| Compound | Space group | System | Method | Remark | Result |
|---|---|---|---|---|---|
| BaAlGe | P-6m2 | neutral point defect V_Ge, Ge-rich conditions | r2SCAN | ends as Al on Ge's site beside a vacancy of Al | unrelaxed formation energy 2.73 eV |
| full-Heusler Ni2HfSn | - | neutral point defect V_Sn, Sn-rich conditions | r2SCAN | ends as Ni on Sn's site beside a vacancy of Ni | unrelaxed formation energy 3.46 eV; change of net moment 0.0 μB |
| ZrSe3 | P2_1/m | neutral point defect V_Se, 2e (0.04, 0.25, 0.83), Se-rich environment | r2SCAN+rVV10 | - | unrelaxed formation energy 1.31 eV; change of net moment 0.0 μB |
| Ga4SnSb2Te | I-42m | neutral Ga vacancy, Ga-rich | r2SCAN+rVV10 | - | unrelaxed formation energy 2.31 eV |